{"formula": "α-cristobalite SiO2(101) with 4.9 single silanols per nm²", "case": "etch step (*O)3Zr(OH) + HF(g) + H2O(g) → (*O)3ZrF + H2O(g) + H2O(g) (HF replacing OH, with H2O as the proton's relay; Zr in place of the reacting Si atom), 1.63 nm² cell", "xc": "HSE06-D3(BJ)//r²SCAN+rVV10", "remark": "not checked against measurements; a lower adsorbed state, with the proton already passed, may exist", "E_coads (both molecules before reaction, negative when bound) [eV]": -1.23}